DFT results

A neutral Al vacancy in LaAlSi (I41md) (30-atom cell, from the pure elements) was studied in PBE, where its defect formation enthalpy ΔH_f equals 1.20 eV. Within PBEsol, the point defect v_{Rh}[0] in RuRhAl2 (P4/mmm) (32-atom supercell, elemental reference states) is found to have a defect formation enthalpy ΔH_f of 2.56 eV. Within SevenNet-0 (machine-learned potential), a neutral O vacancy (next to 2 Hf and 1 Nb) in TiHf2NbO8 (Pmmm) (36-atom cell, from the pure elements) is found to have a defect formation enthalpy ΔH_f of 6.23 eV. The point defect N_{C}[0] in Nb2CN (Imm2) (32-atom supercell, elemental reference states) was studied in r2SCAN, where its defect formation enthalpy ΔH_f equals -2.23 eV. The point defect v_{Mo}[0] (site 1 of 3) in TaWMo3P5 (P3m1) (30-atom supercell, elemental reference states) was studied in r2SCAN (remark: doubtful: it includes the strain energy of another functional's geometry), where its defect formation enthalpy ΔH_f equals 2.27 eV. The point defect Va_{I}[0] in TiVI6 (P-31m) (24-atom supercell, elemental reference states) was studied in MACE-MPA-0 (machine-learned potential) (remark: doubtful: it includes the strain energy of another functional's geometry), where its defect formation enthalpy ΔH_f equals 1.67 eV. The point defect Pd_{Pb}[0] in Pb2Pd3As (R-3m) (24-atom supercell, elemental reference states) was studied in PBE, where its defect formation enthalpy ΔH_f equals 0.16 eV. Within r2SCAN, the point defect v_{Nb}[0] in HfZrNbN3 (I4mm) (30-atom supercell, elemental reference states) is found to have a defect formation enthalpy ΔH_f of 0.01 eV. A neutral Al-on-Se antisite in a sheet of Al2SeS (36-atom cell, from the pure elements) was studied in rSCAN (remark: doubtful: it includes the strain energy of another functional's geometry), where its defect formation enthalpy ΔH_f equals 4.54 eV. Within PET-OMat-S (machine-learned potential), the point defect v_{Cu}[0] (site 2 of 2) in LiCu3 (I4/mmm) (32-atom cell, Li-rich growth conditions) is found to have a defect formation enthalpy ΔH_f of 0.93 eV. Within PBEsol, the point defect v_{O}[0] in AuInO2 (R-3m) (28-atom supercell, elemental reference states) is found to have a defect formation enthalpy ΔH_f of 2.52 eV. Within r2SCAN, a neutral N interstitial in CdB4Sn (Pmmm) (24-atom cell, from the pure elements) is found to have a defect formation enthalpy ΔH_f of 5.59 eV. Within MS2, a neutral F interstitial in Cu2O (Pn-3m) (24-atom cell, O-rich) (remark: doubtful: it includes the strain energy of another functional's geometry) is found to have a defect formation enthalpy ΔH_f of -1.74 eV. Within SevenNet-l3i5 (machine-learned potential), the point defect v_{Cd}[0] in Li2CdSnGe2 (R3m) (24-atom supercell, elemental reference states) is found to have a defect formation enthalpy ΔH_f of 0.89 eV. The point defect P_{Hf}[0] in TiP-type HfP (32-atom cell, Hf-rich growth conditions) was studied in PBEsol, where its defect formation enthalpy ΔH_f equals 6.48 eV. Within r2SCAN, a neutral S-on-W antisite in WS3 (P4/ncc) (32-atom cell, W-rich) (remark: doubtful: it includes the strain energy of another functional's geometry) is found to have a defect formation enthalpy ΔH_f of 4.34 eV. The point defect O_{i}[0] in MoWS4 (P-6m2) (24-atom supercell, elemental reference states) was studied in PBE+D3(BJ), where its defect formation enthalpy ΔH_f equals 1.72 eV. A neutral Si interstitial in SnSi3Ge4 (P-4m2) (32-atom cell, from the pure elements) was studied in PET-OMat-S (machine-learned potential), where its defect formation enthalpy ΔH_f equals 2.96 eV. Within PBE, the point defect v_{Si}[0] (site 1 of 6) in Sn2Si6C7Ge (P3m1) (48-atom supercell, elemental reference states) (remark: doubtful: it includes the strain energy of another functional's geometry) is found to have a defect formation enthalpy ΔH_f of 6.41 eV. Within PBEsol, the point defect v_{Cd}[0] in L12 Pt3Cd (32-atom cell, Pt-rich growth conditions) is found to have a defect formation enthalpy ΔH_f of 1.26 eV. Within SevenNet-0+D3(BJ) (machine-learned potential), a neutral Li interstitial in cristobalite-type BPO4 (I-4) (30-atom cell, from the pure elements) is found to have a defect formation enthalpy ΔH_f of -1.96 eV. Within r2SCAN, the point defect Va_{Ta}[0] in TaV2 Laves phase (Fd-3m) (24-atom cell, Ta-rich growth conditions) is found to have a defect formation enthalpy ΔH_f of 5.81 eV. The point defect v_{In}[0] (next to 4 P) in In6P5As (C222) (24-atom supercell, elemental reference states) was studied in LDA (remark: doubtful: it includes the strain energy of another functional's geometry), where its defect formation enthalpy ΔH_f equals 4.41 eV. The point defect Bi_{Sb}[0] in La4BiSb3 (Pm-3m) (32-atom supercell, elemental reference states) was studied in r2SCAN, where its defect formation enthalpy ΔH_f equals 0.44 eV.